1. a-MoO$_3$ surface (4.1 OH nm⁻²) representing the native oxide of molybdenum, bis(ethylcyclopentadienyl)ruthenium adsorbed on a full inhibitor layer of bis(dimethylamino)dimethylsilane (bound by SiMe2(NMe2)2 + H* → SiC4H12N* + C2H7N; 2.0 per nm²), 1.46 nm² supercell, gas pressure 10 Pa: transition-state theory on r²SCAN+rVV10 (remark: not checked against measurements; one patch of a glass that a learned potential made; with estimated vibrations) log10 of the equilibrium site occupancy (fraction of sites) by the intact molecule at 250 °C, neglecting reactions -7.9
2. hydroxylated monoclinic ZrO2(-111), with 4.5 bridging OH per nm², carrying the product of O-H* + Ru(EtCp)(dmpd) → O-Ru(EtCp)* + Hdmpd, reaction Ru(EtCp)* + H2 → RuH* + EtCpH, supercell area of 1.33 nm²: r²SCAN+rVV10 (remark: not checked against measurements; a barrierless path may exist; from a constrained structure, not a true saddle; includes a rearrangement of the surface) surface reaction barrier starting from the adsorbed state 0.16 eV
3. a-SiO$_2$ with a surface OH coverage of 4.1 per nm², reaction O-H* + Mo(MeCp)(CO)2(NO) → O-Mo(CO)2(NO)* + MeCpH (Mo(MeCp)(CO)2(NO) = dicarbonyl(methylcyclopentadienyl)(nitrosyl)molybdenum) at a full inhibitor layer of bis(dimethylamino)dimethylsilane (bound by SiMe2(NMe2)2 + H* → SiC4H12N* + C2H7N; 2.1 per nm²), 1.45 nm² supercell, gas pressure 10 Pa: transition-state theory on HSE06-D3(BJ)//r²SCAN+rVV10 (remark: not checked against measurements; from a constrained structure, not a true saddle; one patch of a glass that a learned potential made; the slab has a lower form; with estimated vibrations) Arrhenius activation energy of the reaction from the adsorbed state at 250 °C 1.98 eV, log10 of the rate constant from the adsorbed state in s⁻¹ at 250 °C -6.2, log10 of the reverse rate constant in s⁻¹ at 250 °C 3.2, log10 of the reactive sticking coefficient at 250 °C -17.3
4. a-HfO$_2$ with a surface OH coverage of 6.7 per nm², trimethylindium adsorbed on a full inhibitor layer of aniline (bound by aniline + OH* → C6H6N* + H2O; 4.2 per nm²), less one molecule per cell,, supercell area of 1.19 nm²: ωB97M-V//r²SCAN+rVV10 (remark: not checked against measurements; one patch of a glass that a learned potential made) ΔE$_{ads}$ for the molecularly adsorbed state (negative = stable) -0.88 eV
5. clean (100)-oriented TiN surface, reaction Mo(CO)6 → Mo(CO)5* + CO* at a full inhibitor layer of methanethiol (bound by MeSH → CH3S* + ½ H2; 6.2 per nm²), 1.78 nm² supercell, gas pressure 10 Pa: transition-state theory on optB88-vdW//r²SCAN+rVV10 (remark: not checked against measurements; from a constrained structure, not a true saddle; with estimated vibrations) log10 of the rate constant from the adsorbed state in s⁻¹ at 250 °C -21.5
6. AlN(0001), with NH2 on three in four of the top Al atoms and NH3 on the rest, carrying the product of Ru(PhEt)(Et-chd) → Ru(PhEt)* + Et-chd, reaction Ru(PhEt)* + H2 → RuH(PhEt·H)*, 1.00 nm² cell: HSE06-D3(BJ)//r²SCAN+rVV10 (remark: not checked against measurements; a structure isn't fully relaxed; the path runs on past a lower product; the polar slab has an unscreened field; the precursor's own reaction is doubtful) ΔE$_{rxn}$ (separated reactants → adsorbed products) -0.36 eV
7. bare C54-TiSi2(001) versus amorphous SiO2 with 4.1 OH per nm², initial uptake of (benzene)(1,3-cyclohexadiene)ruthenium with no inhibitor, precursor at 10 Pa: transition-state theory on r²SCAN+rVV10 (no better than guessing on published processes) (remark: this method missed its lab check on sticking probabilities; first steps on ideal surfaces, not a film's selectivity; one patch of a glass that a learned potential made; the limits are for a further step that takes 1 s or no time; the slab has a lower form; this approach missed its lab check on selectivity; uptake on SiO2 may be too low; uptake on TiSi2(001) may be too high) lower bound on log₁₀(r_TiSi$_2$(001)/r_SiO$_2$) at 150 °C 1.6, lower bound on log₁₀(r_TiSi$_2$(001)/r_SiO$_2$) at 250 °C 2.3, lower bound on log₁₀(r_TiSi$_2$(001)/r_SiO$_2$) at 350 °C 2.8, upper end of the estimated range of log10 of the TiSi$_2$(001)-to-SiO$_2$ uptake rate ratio at 150 °C 4.2, upper end of the estimated range of log10 of the TiSi$_2$(001)-to-SiO$_2$ uptake rate ratio at 250 °C 7.1, upper end of the estimated range of log10 of the TiSi$_2$(001)-to-SiO$_2$ uptake rate ratio at 350 °C 9.0
8. clean Co(0001), reaction MoCl5 → MoCl4* + Cl* at a full inhibitor layer of butanethiol (bound by BuSH → C4H9S* + ½ H2; 6.1 per nm²), 1.47 nm² supercell, gas pressure 10 Pa: transition-state theory on r²SCAN+rVV10 (remark: not checked against measurements; a surface atom is drawn up, over an unknown barrier; from a constrained structure, not a true saddle; the adsorbed precursor is ionized, so this holds only at about one per cell; the final products' energy is unknown; with estimated vibrations) log10 of net reaction events per site per second at 250 °C, disregarding competing reactions -15.0, log10 of net reaction events per site per second at 400 °C, disregarding competing reactions -11.9, log10 of net reaction events per site per second at 550 °C, disregarding competing reactions -9.8
9. clean Ru(0001), reaction C7H18NSi* + H2O → SiMe3(NEt2) + OH* at a full inhibitor layer of (diethylamino)trimethylsilane (bound by SiMe3(NEt2) → SiC7H18N* + ½ H2; 1.9 per nm²), supercell area of 1.57 nm²: r²SCAN+rVV10 ZPE contribution to the energy of the transition state measured from the separated reactants -0.05 eV
10. wurtzite CoO(0001) with 5.7 bridging OH per nm² (a model of native cobalt oxide), reaction C6H11* + H2O → C6H12O + H* at a full inhibitor layer of 3-hexyne (bound by hexyne + H* → C6H11*; 2.8 per nm²), supercell area of 1.40 nm²: r²SCAN+rVV10 (remark: this method missed its lab check on layers' densities and losses; a higher saddle may lie on the way; a lower path may exist; includes a rearrangement of the surface) surface reaction barrier starting from the adsorbed state 2.15 eV
11. clean W(110), reaction [C6H5O]* + Hf(NMe2)4 → NMe2* + [C6H5O]Hf(NMe2)3* (Hf(NMe2)4 = tetrakis(dimethylamido)hafnium) at a full inhibitor layer of phenol (bound by phenol → C6H5O* + ½ H2; 2.7 per nm²), supercell area of 1.48 nm²: optB88-vdW//r²SCAN+rVV10 (remark: not checked against measurements; an unconfirmed saddle) transition-state level, with the zero of energy at the separated reactants 0.24 eV, surface reaction barrier starting from the adsorbed state 1.42 eV
12. clean Mo(110), reaction C4H7O* + H2 → C4H8O + H* at a full inhibitor layer of butanoic acid (bound by nPrCOOH → C4H7O* + O* + ½ H2; 3.9 per nm²), supercell area of 1.54 nm²: RPBE//r²SCAN+rVV10 (remark: r2SCAN+rVV10 missed its lab check on layers' densities and losses; the top comes before the co-reactant splits) surface reaction barrier starting from the adsorbed state 0.12 eV, transition-state level, with the zero of energy at the separated reactants 0.48 eV
13. β-Si3N4(0001) with 6.0 OH and 6.0 NH per nm², carrying the product of O-H* + Ru(PhEt)(Et-chd) → O-Ru(PhEt)(Et-chd·H)*, reaction Ru(PhEt)(Et-chd·H)* + H2 → Ru(Et-chd·H)(H2)* + PhEt (with further changes of bonds), 1.50 nm² cell: ωB97M-V//r²SCAN+rVV10 (remark: not checked against measurements; a lower path may exist; from a constrained structure, not a true saddle; the ligand could probably leave far faster unaided; the slab has a lower form) surface reaction barrier starting from the adsorbed state 1.07 eV, transition-state level, with the zero of energy at the separated reactants 0.98 eV
14. 4H-SiC(0001) with 1 ML of H (one atop each surface Si), reaction Si-H* + MoCl5 → Si-Cl* + MoHCl4, 0.98 nm² supercell, gas pressure 10 Pa: transition-state theory on optB88-vdW//r²SCAN+rVV10 (remark: r2SCAN+rVV10 missed its lab check on sticking probabilities; on the hexagonally stacked one of this polytype's two terraces) Arrhenius activation energy of the reaction from the adsorbed state at 250 °C 1.37 eV, log10 of the rate constant from the adsorbed state in s⁻¹ at 250 °C -1.3, log10 of the reverse rate constant in s⁻¹ at 250 °C -3.7, log10 of the reactive sticking coefficient at 250 °C -14.3
15. bare cubic TaN(100), distorted, reaction Hf(NMe2)4 → C8H23HfN4* + H* (by C-H scission, on the surface's metal atoms; Hf(NMe2)4 = tetrakis(dimethylamido)hafnium) at a full inhibitor layer of aniline (bound by aniline → C6H6N* + ½ H2; 3.9 per nm²), 1.54 nm² cell, gas at 10 Pa: transition-state theory on optB88-vdW//r²SCAN+rVV10 (remark: not checked against measurements; a product has no bond to the surface, and might desorb; from a constrained structure, not a true saddle; its electronic state is in doubt; the ideal slab's distortion is peculiar to this cell; with estimated vibrations) log10 of the reverse rate constant in s⁻¹ at 250 °C -7.1
16. amorphous WO3 with 4.1 OH per nm² (a model of tungsten's native oxide), reaction O-H* + Hf(NMe2)4 → O-Hf(NMe2)3* + HNMe2 (Hf(NMe2)4 = tetrakis(dimethylamido)hafnium) at a full inhibitor layer of 3-hexyne (bound by hexyne + H* → C6H11*; 2.7 per nm²), less one molecule per cell,, 1.46 nm² cell, gas at 10 Pa: transition-state theory on r²SCAN+rVV10 (remark: not checked against measurements; one patch of a glass that a learned potential made; other bonds change too; with estimated vibrations) Arrhenius activation energy of the gaseous product's desorption step, 250 °C 0.62 eV, log10(ν$_{des}$ / s⁻¹) of the gaseous product at 250 °C 17.2, lg(k$_{des}$/s⁻¹) for gaseous product desorption, T = 250 °C 11.1